Computed values

Au-Tl compound AuTl2 in No. 140 by PBE (remark: doubtful: it includes the strain energy of another functional's geometry) => formation energy 0.02 eV per atom
Sb2Te3 in R-3m, sheet, 1 layer by PBE+D3(BJ) => formation energy -0.03 eV per atom
cubic Ag2O by PBE => formation energy -0.09 eV per atom; vs experimental value: formation enthalpy -30.56 kJ/mol (298 K)
ordered Ta0.5Nb0.5ReSi4 in No. 2 by LAK (remark: doubtful: it includes the strain energy of another functional's geometry) => formation energy -0.31 eV per atom
SnPb2S3 (tin lead sulfide) in No. 139 by PBE => formation energy -0.51 eV per atom
Mg2Ir5NiB2 (magnesium iridium nickel boride) in No. 127 by PBEsol => formation energy -0.36 eV per atom
Ga3As2Bi in I-4m2 by PBE => formation energy -0.17 eV per atom
Ru-Ir-Cu-Al compound Ru2Ir2CuAl3 in No. 119 by WC (remark: doubtful: it includes the strain energy of another functional's geometry) => formation energy -0.53 eV per atom
alpha-quartz SiO2 in P3121 by MACE-MPA-0+D3(BJ) (machine-learned potential) => formation energy -3.00 eV per atom; vs experimental value: formation enthalpy -910.7 kJ/mol (alpha quartz, single crystal, 298.15 K)
HfPdSi in Pnma by PBEsol (remark: doubtful: it includes the strain energy of another functional's geometry) => formation energy -1.02 eV per atom
Sb2SeTe2 in No. 160 by LDA (remark: doubtful: it includes the strain energy of another functional's geometry) => formation energy -0.15 eV per atom
Hf4ZrTiN6 (hafnium zirconium titanium nitride) in No. 8 by r2SCAN => formation energy -1.98 eV per atom